DFT results

MeCHO adsorbed on Ru(0001), with a quarter layer of O in hcp hollows (2×2) (molecular adsorption, coverage 0.99 nm⁻²) was studied in vdW-DF2, where its d_min(O_ads-Ru_surf) equals 2.23 Å.